First-principles data

alpha-aluminum(III) oxide, yttrium-calcium pair (Y_Al–Ca_Al), charge 0, spin 1/2, about C1 symmetry, nucleus: O with 3 Al at 1.87 to 1.98 Å and 1 Ca at 2.47 Å, with the most spin by DFT-HSE06 => net p spin on the atom (in its PAW sphere) 0.524 electrons
HfO2 (Pca21), Sr on Hf's site, charge -1, spin 1/2, about C1 symmetry, nucleus: O with 1 O at 2.07 Å and 4 Hf at 2.18 to 2.32 Å, 2.07 Å from the atom with the most spin by DFT-HSE06 (remark: this charge is never the stable one; the electron may be partly the host's own) => net p spin on the atom (in its PAW sphere) 0.305 electrons
quartz (silicon(IV) oxide) (P3221, #154), potassium-germanium pair (K_i–Ge_Si), charge 0, spin 1/2, about C1 symmetry, nucleus: O with 1 Si at 1.60 Å, 1 Ge at 1.83 Å and 1 K at 2.88 Å, 1.83 Å from the atom with the most spin by DFT-HSE06 (remark: this charge is never the stable one) => net p spin on the atom (in its PAW sphere) 0.016 electrons
hafnium(IV) silicate (I41/amd, #141), aluminum-aluminum pair (Al_Si–Al_Si), charge -1, spin 1/2, about Cs symmetry, nucleus: O with 1 Al at 1.81 Å and 2 Hf at 2.19 to 2.33 Å, with the most spin by DFT-HSE06 (remark: this charge is never the stable one) => net p spin on the atom (in its PAW sphere) 0.648 electrons
rutile germanium(IV) oxide (P42/mnm, #136), gold substituting for germanium, charge 0, spin 1/2, about C2h symmetry, nucleus: O with 2 Ge at 1.82 to 1.84 Å and 1 Au at 2.10 Å, 2.1 Å from the atom with the most spin, mean of 2 alike by DFT-HSE06 => net p spin on the atom (in its PAW sphere) 0.171 electrons
aluminium nitride, lithium-gallium pair (Li_Al–Ga_Al), charge +1, spin 3/2, about Cs symmetry, nucleus: N with 3 Al at 1.87 Å and 1 Li at 2.01 Å, 3.28 Å from the atom with the most spin by DFT-HSE06 => net p spin on the atom (in its PAW sphere) 0.184 electrons
hafnium zirconate (Pc, #7), tantalum substituting for hafnium, polar orthorhombic phase, Hf and Zr in alternate (001) planes, charge -1, spin 1, about C1 symmetry, nucleus: O with 1 Hf at 2.09 Å, 1 Zr at 2.10 Å and 1 Ta at 2.11 Å, 2.11 Å from the atom with the most spin by DFT-HSE06 => net p spin on the atom (in its PAW sphere) -0.002 electrons
monoclinic ZrO2 (P21/c), La on Zr's site, charge +2, spin 3/2, about C1 symmetry, nucleus: O with 3 Zr at 2.09 to 2.27 Å and 1 O at 2.31 Å, 8.04 Å from the atom with the most spin by DFT-HSE06 (remark: a lower, rearranged state exists) => net p spin on the atom (in its PAW sphere) 0.361 electrons
zinc monoxide, silicon-silver pair (Si_Zn–Ag_Zn), charge +2, spin 1/2, about C1 symmetry, nucleus: O with 3 Zn at 1.95 to 2.00 Å and 1 Ag at 2.13 Å, 2.13 Å from the atom with the most spin by DFT-HSE06 => net p spin on the atom (in its PAW sphere) 0.214 electrons